Relaxed structures from a DFT study of these cases:
- Zr in place of one Al atom in the top plane of the Al-terminated Al3Ti(110) surface
- Zr in place of one Al atom 1.1 Å below the Al-terminated Al3Ti(110) surface
- Zr in place of one Al atom 4.0 Å below the Al-terminated Al3Ti(110) surface
- Zr in place of one Al atom 5.4 Å below the Al-terminated Al3Ti(110) surface

They can include metastable forms, forms that only their symmetry keeps from distorting, and reference structures, such as a clean host or a free molecule. Many lattices were held, and may come from another functional. Learned potentials proposed many of the starting structures, and made any amorphous part.

A slab (41 Al, 12 Ti and 1 Zr atoms), relaxed in rev-vdW-DF2 with the first 18 atoms held:
54
Lattice="9.1961 0 0 -4.0263 7.6053 0 0 0 24.3" pbc="T T F"
Al 4.598 0 5.5
Al 6.992 1.268 5.5
Al 0.191 2.535 5.5
Al 2.585 3.803 5.5
Al 4.979 5.07 5.5
Al -1.823 6.338 5.5
Ti 0 0 6.854
Al 2.394 1.268 6.854
Ti 4.789 2.535 6.854
Al -2.013 3.803 6.854
Ti 0.381 5.07 6.854
Al 2.776 6.338 6.854
Al 4.598 0 8.209
Al 6.992 1.268 8.209
Al 0.191 2.535 8.209
Al 2.585 3.803 8.209
Al 4.979 5.07 8.209
Al -1.823 6.338 8.209
Al -0.002 0.002 9.566
Ti 2.394 1.268 9.631
Al 4.79 2.533 9.565
Ti 7.183 3.8 9.636
Al 0.381 5.07 9.565
Ti 2.775 6.341 9.636
Al 4.598 0 10.932
Al 0.19 2.534 10.932
Al 2.583 3.806 10.93
Al 4.979 5.07 10.934
Al -1.822 6.334 10.93
Al 6.992 1.268 10.969
Ti 0.005 -0.001 12.266
Al 2.394 1.267 12.313
Ti 4.782 2.536 12.264
Al 7.188 3.778 12.326
Ti 0.38 5.07 12.265
Al 2.769 6.362 12.327
Al 4.591 0.012 13.645
Al 0.196 2.523 13.645
Al 2.588 3.81 13.619
Al 4.978 5.072 13.645
Al -1.828 6.331 13.619
Al 6.991 1.268 13.74
Ti 2.392 1.268 15.027
Ti 7.178 3.787 15.044
Ti 2.776 6.356 15.047
Al 4.786 2.507 15.146
Al 0.38 5.069 15.148
Al -0.007 0.035 15.157
Al 0.256 2.595 16.316
Al 2.602 3.82 16.266
Al 4.977 5.07 16.315
Al -1.846 6.32 16.265
Al 0.5 7.543 16.315
Zr 6.982 1.276 16.594

A slab (41 Al, 12 Ti and 1 Zr atoms), relaxed in rev-vdW-DF2 with the first 18 atoms held:
54
Lattice="9.1961 0 0 -4.0263 7.6053 0 0 0 24.3" pbc="T T F"
Al 4.598 0 5.5
Al 6.992 1.268 5.5
Al 0.191 2.535 5.5
Al 2.585 3.803 5.5
Al 4.979 5.07 5.5
Al -1.823 6.338 5.5
Ti 0 0 6.854
Al 2.394 1.268 6.854
Ti 4.789 2.535 6.854
Al -2.013 3.803 6.854
Ti 0.381 5.07 6.854
Al 2.776 6.338 6.854
Al 4.598 0 8.209
Al 6.992 1.268 8.209
Al 0.191 2.535 8.209
Al 2.585 3.803 8.209
Al 4.979 5.07 8.209
Al -1.823 6.338 8.209
Al 0.381 5.069 9.54
Ti 2.394 1.268 9.63
Al 4.791 2.536 9.577
Ti -2.008 3.805 9.638
Ti 2.77 6.335 9.638
Al 5.168 7.604 9.577
Al 4.596 0.009 10.934
Al 6.992 1.268 10.938
Al 0.192 2.526 10.934
Al 2.591 3.796 10.934
Al 4.979 5.07 10.938
Al -1.829 6.344 10.934
Ti 0.38 5.07 12.186
Ti 0.007 0.004 12.302
Al 2.393 1.268 12.331
Ti 4.779 2.53 12.302
Al 7.173 3.797 12.33
Al 2.783 6.342 12.33
Al 4.604 0.021 13.649
Al 0.179 2.511 13.649
Al 2.605 3.796 13.649
Al -1.849 6.343 13.649
Al 6.99 1.267 13.654
Al 4.977 5.07 13.654
Ti 2.39 1.266 15.059
Ti 7.14 3.781 15.071
Zr 0.376 5.069 15.085
Ti 2.809 6.357 15.071
Al 0.012 0.008 15.276
Al 4.767 2.526 15.275
Al 6.987 1.267 16.344
Al 4.974 5.07 16.344
Al 4.612 0.023 16.356
Al 0.167 2.51 16.357
Al 2.61 3.803 16.358
Al -1.858 6.335 16.357

A slab (41 Al, 12 Ti and 1 Zr atoms), relaxed in rev-vdW-DF2 with the first 18 atoms held:
54
Lattice="9.1961 0 0 -4.0263 7.6053 0 0 0 24.3" pbc="T T F"
Al 4.598 0 5.5
Al 6.992 1.268 5.5
Al 0.191 2.535 5.5
Al 2.585 3.803 5.5
Al 4.979 5.07 5.5
Al -1.823 6.338 5.5
Ti 0 0 6.854
Al 2.394 1.268 6.854
Ti 4.789 2.535 6.854
Al -2.013 3.803 6.854
Ti 0.381 5.07 6.854
Al 2.776 6.338 6.854
Al 4.598 0 8.209
Al 6.992 1.268 8.209
Al 0.191 2.535 8.209
Al 2.585 3.803 8.209
Al 4.979 5.07 8.209
Al -1.823 6.338 8.209
Al 0.006 0.003 9.575
Al 4.789 2.534 9.571
Al 0.375 5.067 9.576
Ti 2.775 6.338 9.554
Ti 2.4 1.271 9.664
Ti 7.177 3.8 9.664
Al 7.005 1.275 10.942
Al 0.19 2.535 10.941
Al 2.572 3.795 10.942
Al 4.992 5.076 10.942
Al -1.823 6.337 10.941
Al 0.558 7.599 10.942
Ti 0.082 0.044 12.294
Ti 4.788 2.535 12.296
Ti 0.298 5.026 12.295
Al 2.425 1.284 12.358
Al 7.15 3.786 12.359
Zr 2.774 6.338 12.377
Al 7.009 1.275 13.737
Al 0.19 2.535 13.675
Al 2.567 3.795 13.736
Al 4.994 5.08 13.737
Al -1.823 6.338 13.675
Al 0.555 7.595 13.736
Ti 2.391 1.266 15.066
Ti -2.013 3.803 15.067
Al 4.787 2.535 15.216
Al 0.393 5.077 15.253
Ti 2.774 6.338 15.279
Al 5.154 7.598 15.251
Al 0.189 2.533 16.336
Al -1.824 6.337 16.336
Al 4.565 0.035 16.402
Al 6.979 1.312 16.403
Al 2.595 3.757 16.402
Al 5.008 5.036 16.403

A slab (41 Al, 12 Ti and 1 Zr atoms), relaxed in rev-vdW-DF2 with the first 18 atoms held:
54
Lattice="9.1961 0 0 -4.0263 7.6053 0 0 0 24.3" pbc="T T F"
Al 4.598 0 5.5
Al 6.992 1.268 5.5
Al 0.191 2.535 5.5
Al 2.585 3.803 5.5
Al 4.979 5.07 5.5
Al -1.823 6.338 5.5
Ti 0 0 6.854
Al 2.394 1.268 6.854
Ti 4.789 2.535 6.854
Al -2.013 3.803 6.854
Ti 0.381 5.07 6.854
Al 2.776 6.338 6.854
Al 4.598 0 8.209
Al 6.992 1.268 8.209
Al 0.191 2.535 8.209
Al 2.585 3.803 8.209
Al 4.979 5.07 8.209
Al -1.823 6.338 8.209
Ti 2.405 1.267 9.643
Al 4.788 2.534 9.578
Ti 7.172 3.803 9.643
Al 0.376 5.088 9.578
Ti 2.775 6.338 9.634
Al 5.175 7.587 9.578
Al 6.914 1.227 10.941
Al 2.662 3.843 10.94
Al 4.994 5.081 10.956
Al -1.823 6.338 10.954
Al 0.556 7.595 10.956
Zr 0.189 2.535 11.051
Ti 4.788 2.535 12.306
Ti 0.384 5.085 12.326
Al 2.775 6.337 12.348
Ti 5.166 7.591 12.326
Al 2.434 1.213 12.381
Al 7.142 3.858 12.382
Al 7.006 1.292 13.647
Al 2.571 3.778 13.647
Al 4.954 5.081 13.688
Al -1.823 6.338 13.696
Al 0.597 7.595 13.688
Al 0.19 2.537 13.843
Ti 2.41 1.254 15.108
Ti 7.166 3.819 15.109
Ti 2.775 6.338 15.067
Al 4.788 2.536 15.237
Al 0.006 0.002 15.27
Al 0.374 5.071 15.272
Al 4.613 0 16.338
Al 7.004 1.27 16.322
Al 2.572 3.801 16.32
Al 4.964 5.073 16.339
Al 0.189 2.537 16.437
Al -1.824 6.34 16.351
